First-principles data

- reaction Al(N(CH3)2)3* → Al(N(CH3)2)2* + N(CH3)2* on Al-terminated θ-CuAl2(001) precovered with 15.9 Al per nm², slab cell with a surface area of 1.83 nm²: rev-vdW-DF2 (remark: the surface itself rearranges) Al-N distance in the transition state (breaking bond) 3.18 Å, magnitude of the transition state's imaginary frequency (rigid slab) 48 cm-1, zero-point correction to the forward barrier -0.04 eV